When the (110) surface of Ta2WMn (Fm-3m) (11.1 Å film) is calculated with r2SCAN, the density of states within about 0.2 eV of the Fermi level is 0.691 states/eV per atom, the spin polarisation near the Fermi level is -21.01 % and the largest spin moment on one atom is 3.648 μB.